Calculated properties

| compound | space group | case | method | remark | result |
|---|---|---|---|---|---|
| amorphous In-Ga-O with In:Ga = 1:2 | - | O atom (neighbours Ga at 1.86 Å (which has 4 O), Ga at 1.87 Å (4 O), In at 2.29 Å (5 O)), pristine, quenched model 5, 1 eV broadening, energies calibrated against the measured ZnO peak | r²SCAN with half a core hole | not checked against measurements; a learned potential made the glass | O K-edge absorption cross section at the 1st of 3 peaks 1.04 Mb; O K-edge XANES peak height (absolute cross section, 2nd of 3 peaks) 0.84 Mb; σ_abs at the 3rd of 3 O K-edge peaks 0.88 Mb |
| C interstitial in an electrode/dielectric/electrode stack of amorphous HfO2 between TiN(001) | - | outer atomic plane of the electrode at interface 1, 8.6·10¹³ per square centimeter | DFT-HSE06 | one site in one model; only its sign was checked against measurements | ΔΦe, positive for increasing effective work function 0.17 eV |
| amorphous In-Ga-Zn oxide (In:Ga:Zn = 3:1:1) | - | O atom (bonded to 4 In at 2.11 to 2.52 Å), defect-free, quenched sample 8 | LAK on r²SCAN geometries | such values missed their lab check; a learned potential made the glass | C_Q(¹⁷O) 2.86 MHz |
| reaction MoCp2* → Mo(cyclo[CCHCHCHCH])(Cp)* + H* on Mo/Si-terminated tetragonal MoSi2(110) | - | - | harmonic transition-state theory on r²SCAN+rVV10//rev-vdW-DF2 | the same calculation in rev-vdW-DF2 missed its lab check on barriers | lg(k_fwd/s⁻¹) at 200 °C 9.8; lg(k_fwd/s⁻¹) at 300 °C 10.4; lg(k_fwd/s⁻¹) at 400 °C 10.8 |
| the (501)[010] symmetric tilt grain boundary in C11b WSi2 | - | - | PBEsol + spin-orbit coupling + Landauer transport | the same calculation in r2SCAN missed its lab check on pure metals' clean boundaries; sensitive to the cell, as the crystal has few channels | areal resistance 7.68 fΩ m²; mean electron reflection probability 50.5 %; area-normalized Landauer conductance 0.06579 ×10¹⁵ S/m² |
| Al3 In1 P4 | P-43m, No. 215 | Ni(Al), ordered alloy | DFT-r2SCAN | - | r_min(Ni–P), charge state q = +2 2.22 Å; Ni off-site displacement, q = +2 0.01 Å; r_min(Ni–P), charge state q = 0 2.28 Å; Ni off-site displacement, q = 0 0.00 Å; r_min(Ni–P), charge state q = -1 2.30 Å; Ni off-site displacement, q = -1 0.13 Å |
| near-interface V_O–N defect in the m-HfO2(001)/a-SiO2 stack | - | distance to interface 1 = 5.9 Å, in m-HfO2 | DFT-HSE06 | one site in one model; this method missed its lab check | a_iso (14N, atom with the most spin, q = 0) 16.5 MHz |
| diamond (C) | - | Hg(C), charge state 0, spin S = 1, roughly C2v local symmetry | DD-PBE0 on HSE06 geometries | - | total carbon spin population 1.71 electrons; total mercury spin population 0.29 electrons |
| hexagonal GaN | - | B(Ga)-F(i), charge -1, C3v symmetry, local vibrational mode: the 7th highest of 7, in a phonon gap | DFT-r2SCAN | - | kinetic energy distribution (KED) fraction for the more strongly contributing of 2 N atoms located 1.63 Å from the defect B 0.04; proportion of the vibrational mode's kinetic energy carried by an N neighbour 1.63 Å away from the B of the defect (lesser share of 2 such neighbours) 0.04; modal KE fraction (nearby N, 3rd highest value of 3) 0.02; vibration angle of the defect's F atom with respect to the c-axis 0 degrees |
| bare monoclinic HfO2(-111) | - | one impact of a neutral 25 eV He atom, incident along the normal, on a line that passes 0.80 Å from O 1.2 Å below the top and 1.59 Å from Hf 1.2 Å below the top, slab at 0 K, at the moment of the greatest force on the projectile | PBEsol on r²SCAN geometries | not checked against measurements; one trajectory, not a mean | potential energy U, with U = 0 for the slab at rest and the projectile infinitely far away 15.53 eV |
| gaseous AlHMe2 | - | name: hydridodimethylaluminium (DMAH) | binary-encounter-Bethe (BEB) theory on G0W0 levels//ωB97X-D3(BJ) | this method missed its lab check | maximum total electron-impact ionization cross section 10.3 Å² |
| HCHO* → HCO* + H* on Cp-precovered Ir(111) (1.9 Cp/nm²) | - | cell cross-section 1.61 nm^2 | rev-vdW-DF2 | this method missed its lab check on clean surfaces' barriers; the layer has a lower arrangement that the search missed; any barrier to entering the layer is left out; the saddle is mainly another motion than the bond's breaking | transition-state energy referenced to the vapor-phase reactant -0.88 eV |
| gas-phase ligand exchange Ir(EtCp)(CO)2 + AlCl3 → IrCl(CO)2 + Al(EtCp)Cl2 | - | - | r²SCAN-D4//ωB97X-D3(BJ) | not checked against measurements | ΔHTS (298 K, singlet, step 1 of 2, vs. separated reactants) 33.7 kJ/mol |
| amorphous In-Zn oxide (In:Zn = 5:1) | - | O atom (bonded to 4 In; 2.48 Å from the defect) at an O vacancy (charge +2; the missing O was bonded to 3 In; nearest metals In at 1.9 Å, In at 2.0 Å, In at 2.2 Å, In at 3.7 Å and In at 3.9 Å) | DFT-r2SCAN | such values missed their lab check; a learned potential made the glass | C_Q(¹⁷O) 2.52 MHz; quadrupole asymmetry parameter η 0.76 |
| the aqueous cleavage of the Ge-Ge bond of Ge(GeH3)(OH)2-GeH3 (a cluster model of germanium) by F⁻ | - | no further explicit waters, etchant at 1 mol/L, associative path | PBE0-D3(BJ)/SMD//B3LYP-D4 | this method missed its lab check; with so few waters the separated reactants lie too high, so the etchant seems too reactive | free energy of the pre-reaction complex with respect to the isolated reactants at 25 °C -26.0 kJ/mol; G_rel of the 1st TS (forming Ge–F bond, 25 °C, zero at separated reactants) -7.5 kJ/mol; ΔG for forming the first intermediate, an adduct, from the separate reactants at 25 °C -20.5 kJ/mol; Gibbs free energy of TS2 (Ge–Ge bond cleavage) relative to the separated reactants at 25 °C 25.7 kJ/mol; free energy of intermediate 2, with the bond cleaved and a new group on the centre, relative to the isolated reactants at 25 °C 19.2 kJ/mol; free energy of the third activated complex (H transfer) relative to the sum of the individual reactant free energies at 25 °C 42.9 kJ/mol |
| rhombohedral BaTiO3 | R3m, No. 160 | Gd(Ti) | DFT-r2SCAN | - | r_min(Gd–O), charge state q = +1 2.18 Å; Gd off-site displacement, q = +1 0.15 Å; r_min(Gd–O), charge state q = -1 2.20 Å; Gd off-site displacement, q = -1 0.11 Å |